LiGeTaO₅ (C2/c, No. 15) was studied in DFT-r2SCAN, where its rate of change of the band gap with pressure equals 22.6 meV/GPa, its computed slope of E_g versus the natural logarithm of volume equals -2.71 eV, its computed volume deformation potential of the minimum direct band gap equals -2.71 eV and its K equals 120 GPa.
Within DFT-r2SCAN, Ba2PdPtO6 (P-3m1) is found to have a rate of change of the band gap with pressure of 1.6 meV/GPa, a computed slope of E_g versus the natural logarithm of volume of -0.14 eV, a computed volume deformation potential of the minimum direct band gap of -0.40 eV and a K of 83.7 GPa.
Within DFT-r2SCAN, Ba₄PtTi₂O₁₀ (Cmce, No. 64) is found to have a rate of change of the band gap with pressure of 11.4 meV/GPa, a computed slope of E_g versus the natural logarithm of volume of -1.16 eV, a computed volume deformation potential of the minimum direct band gap of -0.87 eV and a K of 102 GPa.
Within r2SCAN+rVV10, Cs₂ZrSe₃ (Cmcm, No. 63) is found to have a rate of change of the band gap with pressure of -84.9 meV/GPa, a computed slope of E_g versus the natural logarithm of volume of 1.91 eV, a computed volume deformation potential of the minimum direct band gap of 1.91 eV and a K of 22.5 GPa.
Within DFT-r2SCAN, Rb₃ZnH₅ (I4/mcm, No. 140) is found to have a rate of change of the band gap with pressure of -51.4 meV/GPa, a computed slope of E_g versus the natural logarithm of volume of 0.80 eV, a computed volume deformation potential of the minimum direct band gap of 0.68 eV and a K of 15.7 GPa.
CsLiS (P4/nmm) was studied in r2SCAN+rVV10, where its rate of change of the band gap with pressure equals -103 meV/GPa, its computed slope of E_g versus the natural logarithm of volume equals 2.67 eV, its computed volume deformation potential of the minimum direct band gap equals 2.67 eV and its K equals 26.0 GPa.
Within DFT-r2SCAN, KLaSi(CN₂)₄ (P2₁2₁2, No. 18) is found to have a rate of change of the band gap with pressure of 90.5 meV/GPa, a computed slope of E_g versus the natural logarithm of volume of -3.20 eV and a K of 35.3 GPa.
Within r2SCAN+U+rVV10, RbVBr₃ (P6₃/mmc, No. 194) is found to have a rate of change of the band gap with pressure of -26.6 meV/GPa, a computed slope of E_g versus the natural logarithm of volume of 0.55 eV, a computed volume deformation potential of the minimum direct band gap of 0.55 eV, a d(log moment)/d(log volume) of 0.09 and a K of 20.6 GPa.